formula & system & method & remark & F_Al defect formation energy with chemical potentials fixed by gas-phase HF minus ½ H2 for F and the elemental solid for Al [eV] \\
\hline
fluorine incorporated at one Al lattice site 2.9 Å beneath the NiAl(100) surface (Al-terminated) & optimized geometry has F off its nominal site & BEEF-vdW on rescaled rev-vdW-DF2 geometries & the same calculation in rev-vdW-DF2 missed its lab check on pure metals; the clean slab may be magnetic & 2.65 \\